First-principles data

compound; space group; method; bulk modulus K [GPa]
MnIr4Al3 intermetallic; Pmmm; r2SCAN meta-GGA; 241